Crystal	Space group	Case	Functional	Remark	Result
inverse Heusler Mn2CoGe	-	substitutional In on the Ge site (In_Ge), substitution level 1/8	PBEsol	doubtful	a-axis length 5.682 Å; average distance from the impurity site to the 8 nearest atoms 2.562 Å; ΔV_atom/V_atom 1.863 %
AuSn2Sb	R-3m	neutral antisite Au on the Sn sublattice (Au_Sn), 28 atoms per supercell	r2SCAN	-	average outward breathing displacement of the defect's nearest neighbours -0.123 Å; maximum displacement of a host atom from its unrelaxed position 0.150 Å
L12 Fe3Ge(3 1 1) slab	-	slab thickness = 6.5 Å	EV93	-	E_vac − EF 3.86 eV
IrInO4	P21/c	neutral In-on-Ir antisite, 24-atom cell, from the pure elements	PBEsol	-	formation energy E_f -0.17 eV
Y3Co2	P-3m1	-	MS-B86bl	doubtful: it includes the strain energy of another functional's geometry	E_f 0.00 eV per atom
CsClF(1 1 0) slab	I4/mmm	slab thickness = 12.0 Å	r2SCAN	-	surface formation energy 0.12 J m⁻²
Cd2OS	P3m1	neutral Cd vacancy (next to 3 O and 1 S), 36-atom cell	AM05	doubtful	net magnetic moment of the simulation cell (spin only) 0.486 μB; maximum site-projected spin moment 0.081 μB
Pt9ZnSn2	P4/mmm	substitutional Bi on the Sn site (Bi_Sn), substitution level 1/8	PBEsol	-	substitution energy 1.36 eV